DFT results

PdPt9Ti2 (P4/mmm), Ni on the Pt site (site 2 of 4), substitution level 1/18 / DFT (PBEsol) / substitution energy: 0.42 eV
AlZnAgSc (F-43m), Sn on the Al site, substitution level 1/8 / r2SCAN meta-GGA / substitution energy: 0.63 eV
Zr2Hf3CN4 (C2/m), Pb on the Zr site, substitution level 1/6 / HSE06 hybrid DFT / substitution energy: 7.49 eV
NbRh5Si (P4/mmm), Ir substituting for Rh (11-fold site), 1 in 20 / r2SCAN meta-GGA / substitution energy: 0.04 eV